Computed values

DFT (r2SCAN) run on SmHP4O12 (space group P-1, triclinic) finished: electrons per atom (filled shells, O 2p) = 5.0, band centre from the valence band top (filled shells, O 2p) = -2.66 eV
r2SCAN+rVV10 run on K2AuAsS4 (space group P2_1/m, monoclinic) finished: electrons per atom (filled shells, As 4p) = 2.8, electrons per atom (filled shells, S 3p) = 4.7, band centre from the valence band top (filled shells, S 3p) = -2.35 eV
r2SCAN+rVV10 run on C15H11ClLiN3O4 (space group P-1, triclinic) finished: electrons per atom (filled shells, C 2p) = 2.8, band centre from the valence band top (filled shells, C 2p) = -4.89 eV, electrons per atom (filled shells, O 2p) = 4.7, band centre from the valence band top (filled shells, O 2p) = -3.63 eV, electrons per atom (filled shells, N 2p) = 3.6, band centre from the valence band top (filled shells, N 2p) = -3.51 eV
DFT (r2SCAN) run on La6O8Se (space group R-3) finished: electrons per atom (filled shells, Se 4p) = 4.5, band centre from the valence band top (filled shells, Se 4p) = -0.75 eV
DFT (r2SCAN) run on Sc2Pt4Ga3 (space group C2/m) finished: electrons per atom (filled shells, Sc 3d) = 1.8, band centre from the Fermi level (filled shells, Sc 3d) = -3.07 eV, electrons per atom (filled shells, Pt 5d) = 9.0, band centre from the Fermi level (filled shells, Pt 5d) = -3.89 eV, electrons per atom (filled shells, Ga 4s) = 1.2, band centre from the Fermi level (filled shells, Ga 4s) = -7.11 eV
DFT (r2SCAN) run on ZrIn5 (space group P4/mmm, tetragonal) finished: electrons per atom (filled shells, Zr 4d) = 3.2, band centre from the Fermi level (filled shells, Zr 4d) = -1.70 eV, electrons per atom (filled shells, In 5s) = 1.2, band centre from the Fermi level (filled shells, In 5s) = -4.93 eV, electrons per atom (filled shells, In 5p) = 1.8, band centre from the Fermi level (filled shells, In 5p) = -3.45 eV
DFT (r2SCAN) run on LaMoN3 (space group P4mm, tetragonal) finished: electrons per atom (filled shells, La 5d) = 1.3, band centre from the Fermi level (filled shells, La 5d) = -3.31 eV, electrons per atom (filled shells, La 4f) = 0.2, band centre from the Fermi level (filled shells, La 4f) = -2.05 eV, electrons per atom (filled shells, Mo 4d) = 3.7, band centre from the Fermi level (filled shells, Mo 4d) = -4.47 eV
DFT (r2SCAN) run on TiMnPt6 (space group P6_3/mmc, hexagonal) finished: electrons per atom (filled shells, Ti 3d) = 2.8, band centre from the Fermi level (filled shells, Ti 3d) = -2.73 eV, electrons per atom (filled shells, Mn 3d) = 5.5, band centre from the Fermi level (filled shells, Mn 3d) = -2.75 eV, electrons per atom (filled shells, Pt 5d) = 9.0, band centre from the Fermi level (filled shells, Pt 5d) = -3.59 eV
r2SCAN+rVV10 run on C10H20CuN2O4 (space group P1) finished: electrons per atom (filled shells, N 2p) = 4.0, band centre from the valence band top (filled shells, N 2p) = -5.96 eV, electrons per atom (filled shells, H 1s) = 0.6, band centre from the valence band top (filled shells, H 1s) = -5.37 eV, electrons per atom (filled shells, Cu 3d) = 9.3, band centre from the valence band top (filled shells, Cu 3d) = -2.24 eV
r2SCAN+U run on CsRbNpCl6 (space group P-31c, trigonal) finished: electrons per atom (filled shells, Cs 5p) = 6.0, band centre from the valence band top (filled shells, Cs 5p) = -6.33 eV, electrons per atom (filled shells, Rb 4p) = 6.0, band centre from the valence band top (filled shells, Rb 4p) = -9.14 eV, electrons per atom (filled shells, Np 6d) = 2.1, electrons per atom (filled shells, Np 5f) = 3.8
DFT (r2SCAN) run on SrPdAsO6 (space group P312) finished: electrons per atom (filled shells, Pd 4d) = 7.7, band centre from the Fermi level (filled shells, Pd 4d) = -4.07 eV, electrons per atom (filled shells, As 4s) = 0.6, band centre from the Fermi level (filled shells, As 4s) = -9.04 eV, electrons per atom (filled shells, As 4p) = 1.1, band centre from the Fermi level (filled shells, As 4p) = -5.30 eV
r2SCAN+rVV10 run on As5Se8 (space group F-43m, cubic) finished: electrons per atom (filled shells, As 4s) = 1.9, band centre from the Fermi level (filled shells, As 4s) = -10.94 eV, electrons per atom (filled shells, As 4p) = 2.7, electrons per atom (filled shells, Se 4p) = 4.3, band centre from the Fermi level (filled shells, Se 4p) = -3.27 eV
DFT (r2SCAN) run on AuGa8 (space group I4/mmm, tetragonal) finished: electrons per atom (filled shells, Au 5d) = 9.5, band centre from the Fermi level (filled shells, Au 5d) = -5.12 eV, electrons per atom (filled shells, Ga 4s) = 1.2, band centre from the Fermi level (filled shells, Ga 4s) = -5.22 eV, electrons per atom (filled shells, Ga 4p) = 1.8, band centre from the Fermi level (filled shells, Ga 4p) = -4.54 eV
r2SCAN+rVV10 run on La3ScO (space group Pm-3m, cubic) finished: electrons per atom (filled shells, La 5d) = 2.2, band centre from the Fermi level (filled shells, La 5d) = -1.14 eV, electrons per atom (filled shells, La 4f) = 0.1, band centre from the Fermi level (filled shells, La 4f) = -1.85 eV, electrons per atom (filled shells, Sc 3d) = 1.5, band centre from the Fermi level (filled shells, Sc 3d) = -0.61 eV
DFT (r2SCAN) run on CmCu2P2 (space group P-3m1, trigonal) finished: electrons per atom (filled shells, Cm 6d) = 2.4, electrons per atom (filled shells, Cm 5f) = 7.1, band centre from the Fermi level (filled shells, Cm 5f) = -2.92 eV, electrons per atom (filled shells, Cu 3d) = 9.7, band centre from the Fermi level (filled shells, Cu 3d) = -3.04 eV, electrons per atom (filled shells, P 3p) = 4.0
r2SCAN+rVV10 run on C24H22CuN4O10S2 (space group P-1, triclinic) finished: electrons per atom (filled shells, N 2p) = 3.5, band centre from the valence band top (filled shells, N 2p) = -5.88 eV, electrons per atom (filled shells, H 1s) = 0.6, band centre from the valence band top (filled shells, H 1s) = -6.42 eV, electrons per atom (filled shells, Cu 3d) = 9.2, band centre from the valence band top (filled shells, Cu 3d) = -2.13 eV
DFT (r2SCAN) run on Ba2SrZr2O7 (space group I4/mmm, tetragonal) finished: electrons per atom (filled shells, Ba 5p) = 5.9, band centre from the valence band top (filled shells, Ba 5p) = -10.69 eV, electrons per atom (filled shells, Zr 4d) = 1.9, band centre from the valence band top (filled shells, Zr 4d) = -2.71 eV, electrons per atom (filled shells, O 2p) = 5.1, band centre from the valence band top (filled shells, O 2p) = -1.53 eV
DFT (r2SCAN) run on Bi2ZrF11 (space group Ibam, orthorhombic) finished: electrons per atom (filled shells, F 2p) = 5.6, band centre from the Fermi level (filled shells, F 2p) = -2.95 eV
DFT (r2SCAN) run on La2Rh4BiSb3 (space group P-4m2, tetragonal) finished: electrons per atom (filled shells, Sb 5p) = 3.3, band centre from the Fermi level (filled shells, Sb 5p) = -3.77 eV
r2SCAN+U run on Bi2NiMnO6 (space group P21/c) finished: electrons per atom (filled shells, Mn 3d) = 4.8, band centre from the valence band top (filled shells, Mn 3d) = -4.45 eV, electrons per atom (filled shells, O 2p) = 5.0, band centre from the valence band top (filled shells, O 2p) = -3.28 eV
r2SCAN+rVV10 run on ZrS2Br2 (space group P-1, triclinic) finished: electrons per atom (filled shells, Zr 4d) = 2.7, electrons per atom (filled shells, S 3p) = 4.2, band centre from the valence band top (filled shells, S 3p) = -3.17 eV, electrons per atom (filled shells, Br 4p) = 5.3, band centre from the valence band top (filled shells, Br 4p) = -2.57 eV
DFT (r2SCAN) run on TaNbB3 (space group Cmcm, orthorhombic) finished: electrons per atom (filled shells, Ta 5d) = 4.0, band centre from the Fermi level (filled shells, Ta 5d) = -3.71 eV, electrons per atom (filled shells, Nb 4d) = 4.1, band centre from the Fermi level (filled shells, Nb 4d) = -4.47 eV, electrons per atom (filled shells, B 2p) = 2.5, band centre from the Fermi level (filled shells, B 2p) = -5.74 eV
r2SCAN+U+rVV10 run on RbTlCuBr6 (space group P1, triclinic) finished: electrons per atom (filled shells, Rb 4p) = 6.0, band centre from the valence band top (filled shells, Rb 4p) = -9.41 eV, electrons per atom (filled shells, Tl 6s) = 1.2, band centre from the valence band top (filled shells, Tl 6s) = -5.84 eV, electrons per atom (filled shells, Tl 6p) = 1.4, electrons per atom (filled shells, Cu 3d) = 9.5
DFT (r2SCAN) run on CaPdGe3 (space group P2/m, monoclinic) finished: electrons per atom (filled shells, Pd 4d) = 9.3, band centre from the Fermi level (filled shells, Pd 4d) = -3.89 eV, electrons per atom (filled shells, Ge 4s) = 1.5, band centre from the Fermi level (filled shells, Ge 4s) = -8.70 eV, electrons per atom (filled shells, Ge 4p) = 2.9, band centre from the Fermi level (filled shells, Ge 4p) = -3.23 eV
DFT (r2SCAN) run on Sr3HfGe2O9 (space group P-3m1) finished: electrons per atom (filled shells, O 2p) = 5.1, band centre from the valence band top (filled shells, O 2p) = -2.30 eV
r2SCAN+rVV10 run on NbSeI (space group R3m) finished: electrons per atom (filled shells, Nb 4d) = 4.1, band centre from the valence band top (filled shells, Nb 4d) = -2.44 eV, electrons per atom (filled shells, Se 4p) = 4.3, band centre from the valence band top (filled shells, Se 4p) = -3.26 eV, electrons per atom (filled shells, I 5p) = 5.2, band centre from the valence band top (filled shells, I 5p) = -3.26 eV
DFT (r2SCAN) run on CaLaPd5Ge2 (space group P4/mmm, tetragonal) finished: electrons per atom (filled shells, Ge 4s) = 1.4, band centre from the Fermi level (filled shells, Ge 4s) = -9.33 eV, electrons per atom (filled shells, Ge 4p) = 3.1, band centre from the Fermi level (filled shells, Ge 4p) = -3.44 eV
r2SCAN+U run on NpTaO4 (space group P2/c, monoclinic) finished: electrons per atom (filled shells, Np 6d) = 1.1, band centre from the valence band top (filled shells, Np 6d) = -5.62 eV, electrons per atom (filled shells, Np 5f) = 4.2, band centre from the valence band top (filled shells, Np 5f) = -0.23 eV, electrons per atom (filled shells, Ta 5d) = 2.3, band centre from the valence band top (filled shells, Ta 5d) = -6.25 eV
r2SCAN+U+rVV10 run on FeSb2F12 (space group P-1, triclinic) finished: electrons per atom (filled shells, F 2p) = 5.6, band centre from the valence band top (filled shells, F 2p) = -4.78 eV
DFT (r2SCAN) run on Nd2Cu2Cd (space group Cmmm, orthorhombic) finished: electrons per atom (filled shells, Nd 5d) = 2.5, band centre from the Fermi level (filled shells, Nd 5d) = -1.93 eV, electrons per atom (filled shells, Cu 3d) = 9.7, band centre from the Fermi level (filled shells, Cu 3d) = -3.37 eV, electrons per atom (filled shells, Cd 4d) = 9.9, band centre from the Fermi level (filled shells, Cd 4d) = -8.89 eV
DFT (r2SCAN) run on Sr2PtAgAl4 (space group Amm2, orthorhombic) finished: electrons per atom (filled shells, Pt 5d) = 9.1, band centre from the Fermi level (filled shells, Pt 5d) = -4.07 eV, electrons per atom (filled shells, Ag 4d) = 9.7, band centre from the Fermi level (filled shells, Ag 4d) = -5.97 eV, electrons per atom (filled shells, Al 3p) = 2.5, band centre from the Fermi level (filled shells, Al 3p) = -2.71 eV
r2SCAN+rVV10 run on C14H17NO2 (space group P2_1, monoclinic) finished: electrons per atom (filled shells, N 2p) = 3.3, band centre from the valence band top (filled shells, N 2p) = -4.47 eV